Within HSE06, AgKPuS₃ (space group Cmcm) is found to have a computed band gap Eg of 1.41 eV. C₁₁H₁₄N₂O₂ (space group C2/c) was studied in HSE06, where its computed band gap Eg equals 5.23 eV. Within GW (G0W0 from HSE06), BaCrS2 (space group P4/nmm) is found to have a computed band gap Eg of 1.45 eV. FeKO₄Si (space group P6₃) was studied in HSE06, where its computed band gap Eg equals 4.62 eV. Within HSE06, FeNaO₈Se₂ (space group C2/m) is found to have a computed band gap Eg of 3.62 eV. GdIO₄Sb₂ (space group P4/mmm) was studied in r2SCAN, where its computed band gap Eg equals 0.99 eV. Br₉Cu₂K₃Mn (space group P-3m1) was studied in r²SCAN+U+rVV10, where its computed band gap Eg equals 0.00 eV. Within HSE06, C₁₅H₁₄CoN₂O₄ (space group P-1) is found to have a computed band gap Eg of 3.06 eV. Within r2SCAN, HN₃U₂ (space group C2/m) is found to have a computed band gap Eg of 0.00 eV. Cl₈Sn₂Zr (space group C2/m) was studied in HSE06, where its computed band gap Eg equals 3.26 eV. Sr6Ag2O (space group P21/c) was studied in HSE06, where its computed band gap Eg equals 0.00 eV. Within r2SCAN, Sc3ZnGa2 (space group P4/mmm) is found to have a computed band gap Eg of 0.00 eV. NbRhTa₁₄ (space group Cmmm) was studied in r2SCAN, where its computed band gap Eg equals 0.00 eV. Within r2SCAN, Ca₂CeP₄Pa (space group P2/m) is found to have a computed band gap Eg of 0.00 eV. BiClCu₃O₈Se₂ francisite was studied in HSE06, where its computed band gap Eg equals 3.27 eV. Br₆GeHgK₂ (space group R3) was studied in HSE06, where its computed band gap Eg equals 1.31 eV. Within HSE06, C₆Cl₂N₂S₂Se₂ (space group P2₁/c) is found to have a computed band gap Eg of 1.08 eV. Within HSE06, BaFGeIn (space group P4/nmm) is found to have a computed band gap Eg of 0.00 eV. Within HSE06, CrNb₂Se₄ (space group C2/m) is found to have a computed band gap Eg of 0.00 eV. Within r2SCAN, HfIr₄Mg₃ (space group P4/mmm) is found to have a computed band gap Eg of 0.00 eV. Cl₆RuTl (space group C2/c) was studied in HSE06, where its computed band gap Eg equals 0.64 eV. Within r2SCAN, CoNi4Pt7 (space group P-1) is found to have a computed band gap Eg of 0.00 eV. Fe₃S₈ (space group R-3) was studied in r2SCAN, where its computed band gap Eg equals 0.00 eV. Within HSE06, Sr2(Se2O5)(SeO3) (space group P-1) is found to have a computed band gap Eg of 4.94 eV. Within r2SCAN, Ca₂In₂Mg₂N (space group I4₁/amd) is found to have a computed band gap Eg of 0.00 eV. Dy3TaO7 (space group C2221) was studied in GW (G0W0 from r²SCAN) (remark: 4f levels left out), where its computed band gap Eg equals 5.74 eV. Within HSE06, TlLa2IO8 (space group C2/m) is found to have a computed band gap Eg of 3.12 eV. Sc2PdSn2 (space group C2/m) was studied in HSE06, where its computed band gap Eg equals 0.00 eV. C26H22N2O10S2 (space group P-1) was studied in HSE06, where its computed band gap Eg equals 3.32 eV. Within HSE06, AsBa₆I₃Se₂ (space group C2/m) is found to have a computed band gap Eg of 0.00 eV. Within r2SCAN, O₈PmS₂Tl (space group C2/m) (remark: 4f levels left out) is found to have a computed band gap Eg of 5.72 eV. Within HSE06, F₃Na₃O₃Te (space group R3) is found to have a computed band gap Eg of 4.55 eV.